crystal  symmetry  case  theory  remark  result  measured
Al1 As1 In3 P3  P3m1  -2.25% biaxial strain parallel to (0001)  r2SCAN+D4  -  calculated Eg (direct) 1.034 eV  -
Fe4 Hf3 Ti1  P4/mmm  -  SevenNet-l3i5 (machine-learned potential)  -  C44 28.49 GPa; VRH Poisson's ratio 0.397; longitudinal sound speed in the polycrystalline material 4.583 km/s; aggregate shear-wave velocity VS 1.895 km/s; Debye characteristic temperature from elastic data 260.0 K  -
Na2 Pt1 S2  Immm  -  PBEsol  doubtful  me* 0.39 m_0  -
bct Sn  I4/mmm  -  SevenNet-l3i5 (machine-learned potential)  -  Hill shear modulus 2.85 GPa; Young's modulus E in the Hill approximation 8.38 GPa; C11 44.47 GPa; C12 44.16 GPa; C13 43.06 GPa; C33 61.39 GPa  Sn (I41/amd): shear modulus = 20 GPa; Sn (tetragonal, I41/amd): Young's modulus = 49.9 GPa
Ca2MnRh3  R-3m  -  PBEsol  -  lattice constant a 5.432 Å; lattice constant c 12.11 Å; crystal density 7.146 g cm⁻³; mean nearest-neighbour (NN) spacing 2.694 Å  -
W7Co6  R-3m  +2.4% biaxial strain in the (10-10) plane, other dimensions held  HSEsol  -  calculated band gap 0.00 eV  -
Mo5 N3 W1  P3m1  +3% biaxial strain parallel to (0001)  HSE06  -  DOS within ~0.2 eV of EF 0.460 states/eV per atom; strain energy per atom 39.33 meV atom⁻¹; average in-plane normal stress (+ tensile, − compressive) 15.53 GPa  -
H2 Mg3 Pb1  Cmcm  -  PBEsol  -  volume 16.0 Å^3/atom  -
Fe5 Ge1  P3̄m1  (112̄0) biaxial strain, ε∥ = +1%, ε⊥ = 0  PBEsol  -  DOS within ~0.2 eV of EF 0.845 states/eV per atom; spin polarization near EF -20.38 %; largest local spin magnetic moment μ_spin 2.390 μ_B; average in-plane normal stress (+ tensile, − compressive) 4.294 GPa  -
La2 Ni1 O6 Zr1  R3̄  -  r2SCAN+rVV10  not the ground state; doubtful: it includes the strain energy of another functional's geometry  E_f -3.27 eV/atom  -
Ge1 Sn2 Te3  Immm  -  PBEsol  -  volume 29.3 Å^3/atom  -
Fe1 Ga5 Ni4  P4/mmm  -  PBEsol+DMFT  -  long-time d-shell moment in the paramagnet (maximum over sites) 0.363 μ_B; max. instantaneous d moment 1.719 μ_B; quasiparticle mass renormalisation 1.322  -